DFT results

Task: estimate the optPBE-vdW result for a sheet of monoclinic ordered GeSe$_{0.5}$Te$_{0.5}$ (space group #11) (N = 2 layers).
Answer: electron affinity 3.98 eV

Q: What does rSCAN give for monoclinic GeN$_{4}$Si$_{2}$(010) (space group #11) (7.4 Å slab)?
A: The electron affinity is 4.76 eV.